[DFT (PBE)] palladium silicide in Fm3̄m, under biaxial strain of +1% in the (001) plane (remark: without LO-TO splitting): highest phonon wavenumber at q = 0 (without LO–TO splitting) = 307 cm^-1
[rev-vdW-DF2] W4Te7S in Cm: formation enthalpy = -0.1 eV per atom
[rev-vdW-DF2] SnMoSe₄ in P3m1: atomic volume = 23 Å^3/atom
[MACE-MPA-0 (machine-learned potential)] Ti3Nb2C2N3 in R3m: formation enthalpy = -1.2 eV per atom
[optB88-vdW] HfTiVTe₆ in P3m1 (remark: doubtful: it includes the strain energy of another functional's geometry): formation enthalpy = -0.6 eV per atom
[rev-vdW-DF2] Pb₂SnI₆ in P3m1, (0001) biaxial strain, ε_∥ = +4.5%, ε_⊥ = 0: hole effective mass m_h* harmonically averaged over directions = 1.998 mₑ
[DFT (PBE)] La₂Mn₃AuSi₄ in P4̄m2, under biaxial strain of +1.5% in the (001) plane: electronic density of states near the Fermi level (within about 0.2 eV) = 0.673 states/eV per atom, spin polarization P close to the Fermi level = -10.60 %, maximum local spin moment = 2.856 Bohr magnetons
[GFN1-xTB (tight binding)] ordered Sn₀.₅Ge₀.₅ in F4̄3m: polycrystalline shear modulus in the Voigt-Reuss-Hill approximation = 22.94 GPa, isotropic Young's modulus in the Voigt–Reuss–Hill (VRH) scheme = 61.57 GPa, single-crystal elastic constant C11 = 86.48 GPa, single-crystal elastic constant C12 = 54.32 GPa, single-crystal elastic constant C44 = 29.09 GPa